First-principles data

r²SCAN + spin-orbit coupling gives positive charge carriers (holes) in spinel CdIn₂O₄ (remark: The undoped crystal's own electrons and holes change the coefficient by 10 μV/K or more up to 10¹⁸ per cm³ at 900 K, and the second set's often at heavier doping and lower temperature too. Those values hang on the gap, and on giving electrons and holes the same relaxation time. r2SCAN usually makes a gap too narrow. HSE06 gives these bands a gap of 2.53 eV; The holes are so heavy that they may hop rather than move in bands, which the calculation assumes) a S (900 K, doping 1e+18 cm⁻³) of 928 μV K⁻¹, a S (900 K, doping 1e+19 cm⁻³) of 743 μV K⁻¹, a S (900 K, doping 1e+20 cm⁻³) of 545 μV K⁻¹ and a S (900 K, doping 1e+21 cm⁻³) of 347 μV K⁻¹.

r²SCAN + spin-orbit coupling predicts that electrons in Ba2AlH7 (C2/c) has a S (900 K, doping 1e+18 cm⁻³) of -729 μV K⁻¹, a S (900 K, doping 1e+19 cm⁻³) of -531 μV K⁻¹, a S (900 K, doping 1e+20 cm⁻³) of -333 μV K⁻¹ and a S (900 K, doping 1e+21 cm⁻³) of -142 μV K⁻¹.

r²SCAN + spin-orbit coupling predicts that positive charge carriers (holes) in BaZnZr₂N₄ (Cmcm) (remark: The undoped crystal's own electrons and holes change the coefficient by 10 μV/K or more up to 10¹⁹ per cm³ at 900 K, and the second set's often at heavier doping and lower temperature too. Those values hang on the gap, and on giving electrons and holes the same relaxation time. r2SCAN usually makes a gap too narrow. HSE06 gives these bands a gap of 1.49 eV) has a S (900 K, doping 1e+18 cm⁻³) of 27 μV K⁻¹, a S (900 K, doping 1e+19 cm⁻³) of 534 μV K⁻¹, a S (900 K, doping 1e+20 cm⁻³) of 362 μV K⁻¹ and a S (900 K, doping 1e+21 cm⁻³) of 173 μV K⁻¹.

r²SCAN + spin-orbit coupling predicts that mobile electrons in MgHgSe₂ (P3m1) (remark: The undoped crystal's own electrons and holes change the coefficient by 10 μV/K or more up to 10¹⁸ per cm³ at 900 K, and the second set's often at heavier doping and lower temperature too. Those values hang on the gap, and on giving electrons and holes the same relaxation time. r2SCAN usually makes a gap too narrow. HSE06 gives these bands a gap of 1.03 eV) has a S (900 K, doping 1e+18 cm⁻³) of -309 μV K⁻¹ and a S (900 K, doping 1e+19 cm⁻³) of -168 μV K⁻¹.

HSE06 + spin-orbit coupling gives mobile electrons in Al₂SiSe (I4̄2d) a S (900 K, doping 1e+18 cm⁻³) of -612 μV K⁻¹, a S (900 K, doping 1e+19 cm⁻³) of -415 μV K⁻¹, a S (900 K, doping 1e+20 cm⁻³) of -228 μV K⁻¹ and a S (900 K, doping 1e+21 cm⁻³) of -87 μV K⁻¹.

r²SCAN + spin-orbit coupling gives mobile electrons in Ca₃ZnO₄ (Pmn2₁) a S (900 K, doping 1e+18 cm⁻³) of -528 μV K⁻¹, a S (900 K, doping 1e+19 cm⁻³) of -331 μV K⁻¹ and a S (900 K, doping 1e+20 cm⁻³) of -151 μV K⁻¹.

r²SCAN + spin-orbit coupling predicts that mobile electrons in half-Heusler ErNiSb (remark: The undoped crystal's own electrons and holes change the coefficient by 10 μV/K or more up to 10¹⁹ per cm³ at 600 K and up to 10²⁰ at 900 K, and the second set's often at heavier doping and lower temperature too. Those values, of which some even have their sign reversed, hang on the gap, and on giving electrons and holes the same relaxation time. In the DFT code and without spin-orbit coupling, HSE06 gives these bands a gap of 0.42 eV) has a S (900 K, doping 1e+18 cm⁻³) of 22 μV K⁻¹, a S (900 K, doping 1e+19 cm⁻³) of -50 μV K⁻¹, a S (900 K, doping 1e+20 cm⁻³) of -287 μV K⁻¹ and a S (900 K, doping 1e+21 cm⁻³) of -146 μV K⁻¹.

HSE06 + spin-orbit coupling predicts that positive charge carriers (holes) in As₂Se₂S (R3m) has a S (900 K, doping 1e+18 cm⁻³) of 490 μV K⁻¹, a S (900 K, doping 1e+19 cm⁻³) of 535 μV K⁻¹, a S (900 K, doping 1e+20 cm⁻³) of 342 μV K⁻¹ and a S (900 K, doping 1e+21 cm⁻³) of 154 μV K⁻¹.

r²SCAN + spin-orbit coupling predicts that mobile electrons in CaHfO₃ (R3̄c) has a S (900 K, doping 1e+18 cm⁻³) of -647 μV K⁻¹, a S (900 K, doping 1e+19 cm⁻³) of -450 μV K⁻¹, a S (900 K, doping 1e+20 cm⁻³) of -267 μV K⁻¹ and a S (900 K, doping 1e+21 cm⁻³) of -136 μV K⁻¹.

r²SCAN + spin-orbit coupling predicts that positive charge carriers (holes) in wurtzite InAs (P6₃mc) (remark: The undoped crystal's own electrons and holes change the coefficient by 10 μV/K or more up to 10¹⁸ per cm³ at 300 K, up to 10¹⁹ at 600 K and up to 10¹⁹ at 900 K, and the second set's often at heavier doping and lower temperature too. Those values, of which some even have their sign reversed, hang on the gap, and on giving electrons and holes the same relaxation time. r2SCAN usually makes a gap too narrow. HSE06 gives these bands a gap of 0.36 eV) has a S (900 K, doping 1e+18 cm⁻³) of -94 μV K⁻¹, a S (900 K, doping 1e+19 cm⁻³) of 76 μV K⁻¹, a S (900 K, doping 1e+20 cm⁻³) of 224 μV K⁻¹ and a S (900 K, doping 1e+21 cm⁻³) of 104 μV K⁻¹.

HSE06 + spin-orbit coupling predicts that mobile electrons in Mg₃N₂ (R3̄c) has a S (900 K, doping 1e+18 cm⁻³) of -440 μV K⁻¹, a S (900 K, doping 1e+19 cm⁻³) of -247 μV K⁻¹ and a S (900 K, doping 1e+20 cm⁻³) of -91 μV K⁻¹.

HSE06 + spin-orbit coupling gives electrons in Zr3Pd4As4 (Pm) a S (900 K, doping 1e+18 cm⁻³) of -3 μV K⁻¹, a S (900 K, doping 1e+19 cm⁻³) of -3 μV K⁻¹, a S (900 K, doping 1e+20 cm⁻³) of -7 μV K⁻¹ and a S (900 K, doping 1e+21 cm⁻³) of -28 μV K⁻¹.

r²SCAN + spin-orbit coupling predicts that mobile electrons in NaZn(SO₄)F (C2/c) has a S (900 K, doping 1e+18 cm⁻³) of -550 μV K⁻¹, a S (900 K, doping 1e+19 cm⁻³) of -353 μV K⁻¹ and a S (900 K, doping 1e+20 cm⁻³) of -169 μV K⁻¹.

r²SCAN + spin-orbit coupling predicts that positive charge carriers (holes) in BaLaCuTe₂Se (Cmcm) (remark: The undoped crystal's own electrons and holes change the coefficient by 10 μV/K or more up to 10¹⁸ per cm³ at 900 K, and the second set's often at heavier doping and lower temperature too. Those values hang on the gap, and on giving electrons and holes the same relaxation time. r2SCAN usually makes a gap too narrow. HSE06 gives these bands a gap of 1.22 eV) has a S (900 K, doping 1e+18 cm⁻³) of 508 μV K⁻¹, a S (900 K, doping 1e+19 cm⁻³) of 458 μV K⁻¹, a S (900 K, doping 1e+20 cm⁻³) of 269 μV K⁻¹ and a S (900 K, doping 1e+21 cm⁻³) of 113 μV K⁻¹.

HSE06 + spin-orbit coupling predicts that mobile electrons in CaLa₂B₁₀O₁₉ (C2) (remark: The electrons are so heavy that they may hop rather than move in bands, which the calculation assumes) has a S (900 K, doping 1e+18 cm⁻³) of -829 μV K⁻¹, a S (900 K, doping 1e+19 cm⁻³) of -631 μV K⁻¹, a S (900 K, doping 1e+20 cm⁻³) of -432 μV K⁻¹ and a S (900 K, doping 1e+21 cm⁻³) of -233 μV K⁻¹.

HSE06 + spin-orbit coupling predicts that mobile electrons in MgSnO₃ (I4/mcm) has a S (900 K, doping 1e+18 cm⁻³) of -467 μV K⁻¹, a S (900 K, doping 1e+19 cm⁻³) of -272 μV K⁻¹ and a S (900 K, doping 1e+20 cm⁻³) of -107 μV K⁻¹.